Calculated properties

We ran r2SCAN on rhombohedral In2ScB2N5 (R3m, no. 160) (in the In2GaB2N5 lattice) and found that its effective mass of electrons is 0.30 m_0. We ran BLYP on HgZn3Se4 (P-4m2) and found that its effective mass of electrons is 0.04 m_0.